DFT results

Within HSE06, orthorhombic C1 N1 V1 W1 (Amm2, No. 38) is found to have a calculated band-gap energy of 0.00 eV.